TaRuCoZn (space group F-43m), (110) surface, 12.7 Å film
functional: HSE
mean density of states in a window of roughly ±0.2 eV centred on EF: 0.354 states/eV per atom

Ti3Mo2Al(1 0 1) surface (space group #123), 12.1 Å film
functional: optB88-vdW
mean density of states in a window of roughly ±0.2 eV centred on EF: 1.057 states/eV per atom